DFT results

Compound  Space group  Method  Remark  Result
CuIn4AlS8  P-42m, no. 111  PBEsol+D3(BJ)  doubtful: it includes the strain energy of another functional's geometry  formation energy per atom -0.7 eV per atom
Fe2NiZnN  P4/mmm  r2SCAN  -  cell volume per atom 11 Å³/atom